Q: What does r²SCAN give for Rh₂FeGa (P4/mmm)?
A: The V/N is 13 Å³/atom.